Calculated properties

In2GaAlO6 (P-6m2), Cd substituting for In, 1 in 6 by PBEsol => computed width of the largest electronic gap close to EF 1.679 eV, computed HOMO-LUMO energy gap ΔEHL 0.000 eV
GaScMgO4 (R3m), Au_Mg, 1-in-4 replacement by PBE0 (remark: doubtful) => computed width of the largest electronic gap close to EF 2.409 eV